MgHfRuAu (F4̄3m)
functional: HSE
computed band gap Eg: 0.00 eV

W₃Nb₂MoRu₃Ni₃ (P1̄)
functional: r2SCAN+rVV10
formation energy referenced to the Pmmm phases of WMoRuNi and WNbRuNi: -4.662 meV atom⁻¹

FrK₃Cl₄ (Cmmm)
functional: PET-MAD-S 1.6 (machine-learned potential)
remark: without LO-TO splitting
highest-frequency Γ mode without LO–TO splitting: 157 cm⁻¹

MoNiAl2 (P4mm)
functional: GGA-PBEsol
lowest q = 0 optical phonon frequency ν_opt (minus sign if imaginary): 123.0 cm⁻¹

CdZn2S2Se (I-4m2), at 1 GPa
functional: HSEsol
computed band gap Eg: 2.33 eV

PbSnS₂ (R3m)
functional: LDA
lowest q = 0 optical phonon frequency ν_opt (minus sign if imaginary): 53.54 cm⁻¹

AlPTeSe₃ (P1)
functional: r2SCAN+D3(BJ)
lowest q = 0 optical phonon frequency ν_opt (minus sign if imaginary): 53.25 cm⁻¹
relative permittivity εr (electronic contribution, averaged over directions): 6.909
directionally averaged long-wavelength refractive index: 2.628

MgTiRhGa (F-43m)
functional: GGA-PBEsol
enthalpy of formation: -0.52 eV/atom

Ti6TaMoGe4 (C2/m)
functional: r²SCAN
DOS within ~0.4 eV of EF: 0.692 states/eV per atom
ω_max(Γ) of the simulation cell: 320.8 cm⁻¹
formation energy referenced to the Cmmm phases of Ti₃MoGe₂ and Ti₃TaGe₂: 2.832 meV atom⁻¹

NiZnSi (P4₂/mmc)
functional: LDA
enthalpy of formation: -0.22 eV/atom

ZrRh₂Cu (Fm3̄m)
functional: HSE
average volume per atom: 15.0 Å^3/atom

K3Ta2BiO9 (P-3m1), +2.25% biaxial strain in the (0001) plane, other dimensions held
functional: GGA-PBEsol
remark: without LO-TO splitting
highest-frequency Γ mode without LO–TO splitting: 806 cm⁻¹

ZnGeO3 (C2/m)
functional: r²SCAN
lowest q = 0 optical phonon frequency ν_opt (minus sign if imaginary): 98.79 cm⁻¹
κl,avg (300 K): 7.819 W/(m K)
isotopically pure lattice thermal conductivity κ_pure at room temperature, averaged over x, y and z: 7.921 W/(m K)

PbGe₃O₈ (R3̄)
functional: r²SCAN
ω_max(Γ) of the simulation cell: 764.9 cm⁻¹

purple plague (AuAl2) (Fm-3m), -1.5% biaxial strain in the (111) plane
functional: HSEsol+SOC
computed band gap Eg: 0.00 eV
experimental value: unstrained AuAl2 (Fm-3m): band gap 0 eV (a metal, no gap)

BaAu₃Si (I4mm)
functional: GGA-PBEsol
remark: without LO-TO splitting
highest-frequency Γ mode without LO–TO splitting: 308 cm⁻¹

LaScInN3 (Imm2)
functional: r²SCAN
enthalpy of formation: -1.14 eV/atom

SnZr₂S₃Se₃ (P3m1)
functional: HSE06+D3(BJ)
me*: 0.46 mₑ

Na₂LiRhH₆ (P3̄m1), under biaxial strain of +1.6% in the (0001) plane
functional: PET-MAD-S 1.6 (machine-learned potential)
lowest q = 0 optical phonon frequency ν_opt (minus sign if imaginary): -176.7 cm⁻¹

BaSr2Tl3S3Cl3 (Cm)
functional: GGA-PBEsol
average volume per atom: 30.9 Å^3/atom

Sn3SSe5 (R3), +3.6% shear strain between [1-100] and [11-20]
functional: rVV10
lowest q = 0 optical phonon frequency ν_opt (minus sign if imaginary): 54.33 cm⁻¹

AuIn₂Ga (R3m)
functional: GGA-PBEsol
direction-averaged ρλ: 10.90 10⁻¹⁶ Ω m²
in-plane ρλ product: 11.49 10⁻¹⁶ Ω m²
product of resistivity and electron mean free path along the c direction: 9.890 10⁻¹⁶ Ω m²
ν (Hill average): 0.419
polycrystalline longitudinal elastic wave velocity vl: 2.833 km s⁻¹
S-wave velocity of the polycrystalline material: 1.058 km s⁻¹

HfFeIrAl (F4̄3m)
functional: MACE-MPA-0 (machine-learned potential)
lowest q = 0 optical phonon frequency ν_opt (minus sign if imaginary): 156.1 cm⁻¹

TiMoS2Se2 (P-6m2)
functional: HSE
remark: doubtful: it includes the strain energy of another functional's geometry
enthalpy of formation: -1.02 eV/atom

Ga2AlP2As (Imm2)
functional: AM05
computed smallest valence-to-conduction band gap at the same k-point: 1.733 eV

gallium monoxide (GaO) (Immm), at 2 GPa
functional: PET-OMAD-S (machine-learned potential)
average volume per atom: 13.2 Å^3/atom

In₅N₄Sb (R3m)
functional: MACE-MPA-0 (machine-learned potential)
GH: 20.81 GPa
Hill Young's modulus EH: 55.12 GPa
elastic stiffness constant C11: 118.5 GPa
elastic stiffness constant C12: 59.68 GPa
elastic stiffness constant C13: 17.35 GPa
elastic stiffness constant C33: 73.87 GPa

RhPt2Al4 (R-3m)
functional: AM05
average volume per atom: 15.0 Å^3/atom

Ca₂Ga₂S₅ (P3̄m1)
functional: BEEF-vdW
average volume per atom: 24.1 Å^3/atom

Cu₂CdGeS₂Te₂ (Fmm2)
functional: HSE
computed smallest valence-to-conduction band gap at the same k-point: 0.829 eV
orientationally averaged effective hole mass (harmonic average): 0.297 mₑ

Sc₃Pd₂Zn₃ (P6̄2m)
functional: r²SCAN
average volume per atom: 18.0 Å^3/atom

HfW₃C₂As₂ (P3m1)
functional: GGA-PBEsol
bulk modulus K: 230 GPa